{"compound": "XeF₂ on aminated monoclinic HfO₂(001) bearing 3.8 nm⁻² bridging NH₂ and 3.8 nm⁻² bridging OH", "system": "coverage 0.95 per nm², intact", "method": "r²SCAN+rVV10", "remark": "the surface is metastable, as it has a lower form; at best metastable, as a reacted form is lower in r2SCAN+rVV10", "shortest bond from adsorbate F to surface Hf [Å]": 2.44, "largest change in Xe-F bond length on adsorption [Å]": 0.064}